Q: What does LDA give for delta2-molybdenum mononitride (applied [1-100]–[11-20] shear of +4.5%)?
A: The electronic density of states near the Fermi level (within about 0.2 eV) is 0.475 states/eV per atom and the avg. Fermi velocity v_F is 6.945 10⁵ m/s.

Q: What does LDA give for ReMoS2Se2 (P3m1)?
A: The electronic density of states near the Fermi level (within about 0.2 eV) is 0.472 states/eV per atom.

Task: estimate the r2SCAN result for Zr2V (P-6m2).
Answer: electronic density of states near the Fermi level (within about 0.2 eV) 1.151 states/eV per atom

Task: estimate the LDA result for PbSiGe2 (P3m1) (uniaxial strain ε = -0.75% along [0001]).
Answer: electronic density of states near the Fermi level (within about 0.2 eV) 0.124 states/eV per atom

Q: What does PBEsol give for B2 WMo (-4.5% [111] uniaxial strain, lateral dimensions fixed)?
A: The electronic density of states near the Fermi level (within about 0.2 eV) is 0.514 states/eV per atom, the strain energy per atom is 53.73 meV per atom and the uniaxial stress σ (positive in tension) is -25.88 GPa.

Q: What does SCAN give for LiZrPt2 (Fm-3m)?
A: The electronic density of states near the Fermi level (within about 0.2 eV) is 0.412 states/eV per atom and the avg. Fermi velocity v_F is 8.668 10⁵ m/s.

Task: estimate the WC result for Rh3Ge (Pm-3m) (in the Pd3Ge lattice).
Answer: electronic density of states near the Fermi level (within about 0.2 eV) 1.370 states/eV per atom and avg. Fermi velocity v_F 2.199 10⁵ m/s

Task: estimate the r2SCAN result for Zr9Nb (P-6m2) (P = 10 GPa).
Answer: electronic density of states near the Fermi level (within about 0.2 eV) 1.032 states/eV per atom

Q: What does revTPSS give for CoNiSi4 (R-3m) (uniaxial strain ε = -1.5% along [0001])?
A: The electronic density of states near the Fermi level (within about 0.2 eV) is 0.174 states/eV per atom.

Task: estimate the r2SCAN result for CoCu (Pm-3m).
Answer: electronic density of states near the Fermi level (within about 0.2 eV) 0.825 states/eV per atom, avg. Fermi velocity v_F 3.621 10⁵ m/s, spin polarization around the Fermi energy -65.60 % and largest local spin magnetic moment μ_spin 1.886 μ_B

Q: What does TPSS give for CoVS4 (Cmmm)?
A: The electronic density of states near the Fermi level (within about 0.2 eV) is 0.607 states/eV per atom.

Q: What does r2SCAN give for Cu2Sb3Sn (Amm2) (P = 1.5 GPa)?
A: The electronic density of states near the Fermi level (within about 0.2 eV) is 0.375 states/eV per atom.